Computed values

[ωB97X] ZnMgSe2 (space group R-3m), -3.6% biaxial strain in the (10-10) plane: theoretical band gap = 5.40 eV
[LDA] AgPt6Sb (space group Fm-3m): density of states within about 0.2 eV of the Fermi level = 0.734 states/eV per atom
[GGA-PBEsol] ScLuSi2O7 (space group C2): electron effective mass = 2.08 electron masses
[r²SCAN] Ruddlesden-Popper Sr2TiO4 (space group I4/mmm), +1.5% shear strain between [001] and [110]: mean distance to the nearest neighbour = 2.113 Å, shortest distance from Ti to its first shell of neighbours = 1.947 Å, longest distance from Ti to its first shell of neighbours = 1.991 Å